DFT results

Crystal; Symmetry; System; Functional; Remark; Result
clean W(110) vs. a-Si3N4 bearing 4.3 NH2/nm² and 4.3 NH/nm²; -; "initial uptake of Mo(CO)6 after the inhibitor 1-hexyne (100 Pa; a full layer wherever it stays), precursor pressure of 10 Pa"; transition-state theory on r2SCAN+rVV10 (no better than guessing on published processes); "this method missed its lab check on sticking probabilities; first steps on ideal surfaces, not a film's selectivity; one patch of a glass that a learned potential made; the slab has a lower form; this approach missed its lab check on selectivity; uptake on W(110) is rough"; "log10 of the ratio of the uptake rate on W(110) to that on Si3N4 at 150 °C -43.7; log10 of the ratio of the uptake rate on W(110) to that on Si3N4 at 250 °C -35.8; log10 of the ratio of the uptake rate on W(110) to that on Si3N4 at 350 °C -30.4"
wurtzite-type AlN with erbium substituted on 33.3% of the cation sites; -; no applied stress, one SQS realization with cell contents Al32Er16N48; PBEsol; the same calculation in r2SCAN+rVV10 missed its lab check; kt² 15.8 %
Br adsorbed on clean Ru(0001), coverage 1.3 nm⁻²; -; surface area of 0.76 nm² per cell; r2SCAN+rVV10; -; "mean Bader charge on adsorbed Br coordinated to 3 Ru at the fcc site -0.37 e; avg. Br-Ru bond length (fcc hollow, added Br bonded to 3 Ru) 2.598 Å"
amorphous In-Ga-Zn oxide (In:Ga:Zn = 1:1:4); -; O atom (neighbours Ga at 1.84 Å (which has 4 O), Zn at 1.99 Å (4 O), Zn at 2.02 Å (4 O)), defect-free, quenched sample 1, 1 eV broadening, energy scale calibrated to ZnO's measured peak; r2SCAN with half a core hole; "not checked against measurements; a learned potential made the glass"; "O K-edge XAS peak cross-section (1st of 4 peaks) 1.05 Mb; O K-edge XANES peak height (absolute cross section, 2nd of 4 peaks) 0.87 Mb; photoabsorption cross-section σ at the 3rd of 4 O K-edge peaks 0.89 Mb; photoabsorption cross-section σ at O K-edge peak 4 of 4 0.61 Mb"
Ge(SiH3)2(OH)-GeH3/HF2⁻ etch reaction (SiGe cluster model, Ge-Ge bond breaking, aqueous); -; direct reaction in 1 M etchant without forming an adduct, 3 extra explicit solvent waters; PBE0-D3(BJ)/SMD//B3LYP-D4; this method missed its lab check; "Gibbs free energy of the reactant complex relative to the separated reactants at 25 °C 20.3 kJ/mol; free energy of activation for step 1 (Ge-Ge bond rupture with Ge-F bond formation) relative to the separate reactants at 25 °C 129.1 kJ/mol; Gibbs energy of the first intermediate relative to the separated reactants (with the bond broken and a new group on the center, 25 °C) 119.6 kJ/mol; TS2 free energy at 25 °C referenced to infinitely separated reactants (Ge-F bond forming, 2 H transfers) 143.1 kJ/mol; ΔG(separated reactants → Int2) at 25 °C, with the bond cleaved and a new substituent on the central atom 135.7 kJ/mol; ΔGPC relative to isolated reactants (T = 25 °C) 34.6 kJ/mol"
TiN(100) (clean surface); -; "reaction [C4H9O3P]H* + MoO2Cl2 → [C4H9O3P]MoOCl2(OH)* at a full inhibitor layer of butylphosphonic acid (bound by BuPO3H2 → PC4H10O3* + ½ H2; 5.6 per nm²), A = 1.78 nm², P = 10 Pa"; transition-state theory on r2SCAN+rVV10; "not checked against measurements; a higher saddle may lie on the way; with estimated vibrations"; "Arrhenius activation energy of the reaction from the adsorbed state at 400 °C 2.29 eV; base-10 logarithm of the Arrhenius A factor for reaction from the adsorbed precursor state in s⁻¹ at 400 °C 10.5; log10(k/s⁻¹) from the adsorbed state at 400 °C -6.6; log10 kr (reverse reaction, kr in s⁻¹) at 400 °C 12.4; log10 of the forward turnover frequency in s⁻¹ at 400 °C, neglecting the reverse reaction -16.0"
the gas-phase ligand exchange WH2Cp2 + Al(CH3)3 → WH(CH3)Cp2 + AlH(CH3)2; -; -; r2SCAN-D4//ωB97X-D3(BJ); not checked against measurements; enthalpy of the singlet transition state relative to the separated reactants at 298 K 141.5 kJ/mol
a-InGaZnO4; -; "Zn atom (bonded to 4 O; 2.58 Å from the defect) at interstitial H (charge +1; as a hydroxyl; nearest metals Zn at 2.3 Å, Zn at 2.3 Å, Zn at 2.6 Å, Zn at 2.6 Å and In at 2.8 Å)"; HSE06 on r2SCAN geometries; "such values missed their lab check; a learned potential made the glass"; zinc-67 quadrupolar coupling C_Q 13.1 MHz
amorphous HfO2 with 6.7 F per nm²; -; reaction F* + RuO4 → RuO4F* (bound by one of its O in the place of that F), 1.19 nm² cell; optB88-vdW//r2SCAN+rVV10; "r2SCAN+rVV10 missed its lab check on barriers; one patch of a glass that a learned potential made; the slab has a lower form"; "transition-state energy relative to the adsorbed state 1.68 eV; ETS relative to the separated reactants 0.71 eV"
reaction Ti(CH3)2Cp2(g) + 2 SiH2Cl2(g) → TiSi2(s) + 12/5 CpH(g) + 4/5 H2(g) + 4 HCl(g); -; -; RPBE//rev-vdW-DF2; this method missed its lab check, putting depositions too far uphill; "electronic reaction energy ΔEr 3.56 eV; Gibbs free energy of reaction at 200 °C and 1 bar partial pressure of each gas 0.66 eV; Gibbs free energy of reaction at 300 °C and 1 bar partial pressure of each gas 0.12 eV; Gibbs free energy of reaction at 400 °C and 1 bar partial pressure of each gas -0.41 eV"
PdSi; Pnma, orthorhombic; Pd randomly substituted for Si, c = 6.2/100 per lattice site, or 12% relative to Si sites only, static ions, directional average; LDA + Kubo-Greenwood on PBEsol geometries; "not checked against measurements; a cell changed shape, which a film might not allow"; "ρ0 95.5 μΩ·cm; residual electrical resistivity normalized by defect concentration 15 μΩ cm per % of sites"
anatase TiO2 with 1 La for Ti and 1 Ta for Ti in 16 formula units; -; lowest arrangement found, stress-free; HSE06 on r2SCAN+rVV10 geometries; "the same calculation in r2SCAN+rVV10 missed its lab check; the rutile cell is partly reconstructed; the rutile cell can't hold a distortion that may lower it; these methods wrongly put other TiO2 phases below rutile"; relative phase energy E − E(rutile) -101.2 meV per formula unit